Simulation summary

a-InGaZnO (In:Ga:Zn = 1:1:4), Zn atom (neighbours O at 1.97, 2.01 and 2.01 Å; H at 1.65 Å; nearest metal Zn at 2.57 Å; 1.65 Å from the defect) at an O vacancy holding one H (charge +1; as H on metal; the missing O was bonded to 1 In and 2 Zn; nearest metals Zn at 1.7 Å, Zn at 1.7 Å, Zn at 2.8 Å, In at 3.0 Å and In at 3.3 Å) / HSE06 ΔSCF on r2SCAN geometries (remark: not checked against measurements; a learned potential made the glass; includes a lasting rearrangement of the glass; without the cell's charged background, about 0.2 eV higher per unit of positive charge) / Zn 2p binding energy relative to the average for zinc in the defect-free film 0.22 eV
amorphous In-Ga-Zn oxide (In:Ga:Zn = 1:3:6), Zn atom (neighbours O at 1.86 and 1.86 Å; H at 1.58 Å; nearest metal Zn at 2.99 Å; 1.58 Å from the defect) at an O vacancy holding one H (charge +1; as H on metal; the missing O was bonded to 1 Ga and 3 Zn; nearest metals Zn at 1.7 Å, Zn at 2.1 Å, Ga at 2.7 Å, Zn at 2.7 Å and Ga at 3.5 Å) / LAK ΔSCF on r2SCAN geometries (remark: not checked against measurements; a learned potential made the glass; without the cell's charged background, about 0.2 eV higher per unit of positive charge) / Zn 2p binding energy relative to the average for zinc in the defect-free film 0.64 eV
a-In-Zn-O (cation ratio In:Zn = 1:2), Zn atom (neighbours O at 1.95, 1.97 and 1.98 Å; H at 1.65 Å; nearest metal In at 2.87 Å; 1.64 Å from the defect) at interstitial H (charge -1; as H on metal; nearest metals Zn at 1.6 Å, In at 2.2 Å, Zn at 2.4 Å, Zn at 3.1 Å and In at 3.3 Å) / LAK ΔSCF on r2SCAN geometries (remark: not checked against measurements; a learned potential made the glass; usually not the lowest form at this charge; without the cell's charged background, about 0.2 eV higher per unit of positive charge) / Zn 2p binding energy relative to the average for zinc in the defect-free film -0.40 eV
amorphous In-Ga-Zn oxide (In:Ga:Zn = 1:2:1), Zn atom (neighbours O at 1.92, 1.93 and 1.95 Å; H at 1.71 Å; nearest metal Ga at 3.12 Å; 1.71 Å from the defect) at an O vacancy holding one H (charge +1; as H on metal; the missing O was bonded to 2 In, 1 Ga and 1 Zn; nearest metals Zn at 2.0 Å, In at 2.2 Å, In at 2.3 Å, Ga at 2.5 Å and In at 3.3 Å) / r2SCAN ΔSCF (remark: not checked against measurements; a learned potential made the glass; without the cell's charged background, about 0.2 eV higher per unit of positive charge) / Zn 2p binding energy relative to the average for zinc in the defect-free film 0.10 eV